First-principles data

| Formula | Functional | Remark | Transition-state energy relative to the adsorbed reactant [eV] | Transition-state energy relative to the gas-phase reactant [eV] |
|---|---|---|---|---|
| H-elimination step cyclo[CH(CH$_{2}$CH$_{3}$)CH$_{2}$CH$_{2}$CH$_{2}$CH$_{2}$]* → cyclo[C(CH$_{2}$CH$_{3}$)CH$_{2}$CH$_{2}$CH$_{2}$CH$_{2}$]* + H* on an Ru(10$\bar{1}$1) slab | r²SCAN+rVV10//rev-vdW-DF2 | the same calculation in rev-vdW-DF2 missed its lab check | 0.51 | -0.62 |